Simulation summary

orthorhombic KNa2P (No. 71)
functional: AFQMC
cohesive energy: 2.034 eV/atom

zinc-blende ZnSe
functional: AFQMC
cohesive energy: 2.868 eV/atom
lab value: cohesive energy 2.58 eV per atom (printed per chemical bond, four bonds per atom pair)

orthorhombic GeN (No. 58)
functional: AFQMC
cohesive energy: 4.467 eV/atom

MgCdO2 (R-3m)
functional: AFQMC
cohesive energy: 4.143 eV/atom

orthorhombic BeCa2O3 (No. 44)
functional: AFQMC
cohesive energy: 5.386 eV/atom

trigonal BaAg2S2 (No. 164)
functional: AFQMC
cohesive energy: 3.742 eV/atom

rhombohedral ZnAlAsSe (No. 160)
functional: AFQMC
cohesive energy: 3.384 eV/atom

tetragonal Li2MgZnAs2 (No. 115)
functional: AFQMC
cohesive energy: 2.748 eV/atom

monoclinic CsKH2S2 (No. 6)
functional: AFQMC
cohesive energy: 2.967 eV/atom

RbKSe5 (Cm)
functional: AFQMC
cohesive energy: 2.753 eV/atom

tetragonal Li2AgPS4 (No. 121)
functional: AFQMC
cohesive energy: 3.545 eV/atom

orthorhombic CO2 (No. 33)
functional: AFQMC
cohesive energy: 5.277 eV/atom

tetragonal NaInSiO4 (No. 82)
functional: AFQMC
cohesive energy: 5.089 eV/atom

tetragonal MgSe (No. 119)
functional: AFQMC
cohesive energy: 3.587 eV/atom
lab value: MgSe (phase not stated): cohesive energy 662 kJ/mol (heats of formation)

rhombohedral ZnS (No. 166)
functional: AFQMC
cohesive energy: 3.053 eV/atom
lab value: ZnS (phase not stated): cohesive energy 615.51 kJ/mol (atomisation enthalpy at 298 K)

NaF2H (P63/mmc)
functional: AFQMC
cohesive energy: 3.665 eV/atom